First-principles data

We ran HSE03 on a V<sub>W</sub> (q = 0) center in orthorhombic W<sub>2</sub>Mo<sub>2</sub>Ir<sub>3</sub>Pt (Pmm2, #25) (32-atom cell) and found that its density of states N(E) averaged over approximately E<sub>F</sub> ± 0.4 eV is 0.586 states/eV per atom.

When a C<sub>i</sub> (q = 0) center in tetragonal MgSc<sub>2</sub>Ge<sub>2</sub> (P4/mbm, #127) (30-atom cell) is calculated with DFT (LDA), the density of states N(E) averaged over approximately E<sub>F</sub> ± 0.4 eV is 0.376 states/eV per atom.